First-principles data

gaseous GeHI, name: iodogermylene / B2GP-PLYP-D3(BJ)//ωB97X-D3(BJ) (remark: not checked against measurements) / AIE 8.84 eV / electron affinity E(optimized neutral) − E(optimized anion) 1.49 eV
amorphous SiO2 (4.1 OH/nm²), etch step (*O)SiF3 + H2O(g) → *OH + SiF3(OH)(g) (H2O breaking the last Si-O back bond; once the site has reacted with 2 HF), initial first coordination shell of one Si: F at 1.57, 1.57, 1.57 Å and O at 1.59 Å, in-plane cell area 1.45 nm² / r2SCAN+rVV10 (remark: one patch of a glass that a learned potential made; one site of one small amorphous model; the surface is metastable, as it has a lower form) / silicon-oxygen distance in the transition-state geometry, for the bond that forms 1.73 angstrom / oxygen-hydrogen distance in the transition-state geometry, for the bond that forms 1.13 angstrom / O-H separation at the saddle point (bond broken in the reaction) 1.33 angstrom / Si-O separation at the saddle point (bond broken in the reaction) 1.87 angstrom / lower bound on the magnitude of the transition-state imaginary frequency 885 cm^-1
YPd2Si2 (space group I4/mmm) / DFT-r2SCAN (remark: not checked against measurements) / ballistic conductance per unit area across the (001) plane 0.824 ×10¹⁵ S/m² / ballistic conductance per unit area across the (100) plane 0.562 ×10¹⁵ S/m² / ballistic conductance per unit area across the (110) plane 0.545 ×10¹⁵ S/m² / ballistic conductance per unit area across the (101) plane 0.624 ×10¹⁵ S/m² / ballistic conductance per unit area across the (111) plane 0.570 ×10¹⁵ S/m² / ballistic conductance per area, mean over all planes 0.667 ×10¹⁵ S/m²
free-standing (111) slab of polar orthorhombic (Pca21) Hf0.5Zr0.5O2 with 5 cation layers, c as the polar axis, Hf and Zr alternating plane by plane, 1 O removed from each face of the 45 Å² slab cell with 2 F added for each one / one-shot HSE06 on r2SCAN+rVV10 orbitals and geometries (remark: not checked against measurements) / energy of the parent bulk crystal relative to the bulk monoclinic (P21/c) phase 66.1 meV per cation / IE shift vs. bare film (from bulk E_v, avg. of both faces) 0.87 eV
a rearranged form of amorphous InGaZnO4 with OH, after replacing 6.9 OH per nm² by Cl, 1.16 nm² cell / RPBE//r2SCAN+rVV10 (remark: a rebuilt layer, which a real surface needn't reach; one patch of a glass that a learned potential made) / E_vac(modified) − E_vac(unmodified), each relative to the potential deep in the slab 1.57 eV
amorphous In-Zn oxide (In:Zn = 1:1), O atom (neighbours Zn at 1.94 Å (which has 3 O), Zn at 2.03 Å (4 O), Zn at 2.04 Å (4 O), In at 2.10 Å (5 O); 1.7 Å from the defect) at an O vacancy (charge +2; the missing O was bonded to 1 In and 3 Zn; nearest metals Zn at 2.0 Å, Zn at 2.2 Å, Zn at 2.5 Å, In at 2.6 Å and Zn at 3.4 Å) / DFT-r2SCAN (remark: not checked against measurements; a learned potential made the glass; without the cell's charged background, about 0.2 eV higher per unit of positive charge; with the core hole its sign may differ) / initial-state chemical shift of the O 1s binding energy from its mean in the defect-free film 1.20 eV / initial-state contribution to the O 1s binding energy shift, referenced to the same atom with no defect present 0.97 eV
OH-terminated amorphous TiO2 (4.1 OH nm⁻²), reaction O-H* + Hf(NMe2)4 → O-Hf(NMe2)3* + HNMe2 (Hf(NMe2)4 = tetrakis(dimethylamido)hafnium) at a full inhibitor layer of butanethiol (bound by BuSH + OH* → C4H9S* + H2O; 2.7 per nm²), A = 1.46 nm² per cell / rev-vdW-DF2//r2SCAN+rVV10 (remark: not checked against measurements; a lower path may exist; a surface atom is drawn up, over an unknown barrier; from a constrained structure, not a true saddle; one patch of a glass that a learned potential made; the top may be a constrained point on the way into the layer) / transition-state level, with the zero of energy at the separated reactants -0.46 eV / inhibitor-induced shift in transition-state energy (inhibited minus uninhibited surface, each at its best site) 1.31 eV
CaC2-type YC2 / RPBE (remark: not checked against measurements) / electron-phonon coupling strength λ 0.616 / λ_tr along the a axis 0.801 / c-axis transport electron–phonon coupling constant 0.670 / logarithmically averaged phonon energy ħω_log 21.9 meV
gaseous InH(OtBu), name: (tert-butoxo)hydridoindium / binary-encounter-Bethe (BEB) theory on Hartree-Fock orbitals with an ωB97M-V threshold (remark: not checked against measurements) / Maxwellian EII rate coefficient at kT_e = 2 eV 5.1e-16 m³/s / Maxwellian EII rate coefficient at kT_e = 3 eV 3.5e-15 m³/s / Maxwellian EII rate coefficient at kT_e = 5 eV 2.1e-14 m³/s / Maxwellian EII rate coefficient at kT_e = 10 eV 1.1e-13 m³/s
oxygen diffusion along the (10-13)[1-210] symmetric tilt grain boundary in hexagonal close-packed ruthenium / DFT-r2SCAN (remark: this method missed its lab check) / diffusion barrier of interstitial O along [1-210] 0.60 eV / diffusion barrier of interstitial O along [30-3-2] 2.05 eV
2H-AlN, point defect C(Al), charge -1, Cs symmetry, atom: the defect's C, with 3 N and 2 Al as neighbours / HSE06 at r2SCAN's lattice / largest wavenumber from the one-atom partial Hessian (rest of the lattice frozen) 719 cm^-1
isolated neutral Be–P atom pair, lowest state found, E(AB) − E(A) − E(B) / scalar-relativistic Hartree-Fock (remark: not checked against measurements) / interaction potential at an internuclear distance of 0.7 Å 73.29 eV / interaction potential at an internuclear distance of 0.8 Å 49.13 eV / interaction potential at an internuclear distance of 0.9 Å 34.31 eV / interaction potential at an internuclear distance of 1 Å 24.20 eV / interaction potential at an internuclear distance of 1.1 Å 16.78 eV / interaction potential at an internuclear distance of 1.2 Å 11.34 eV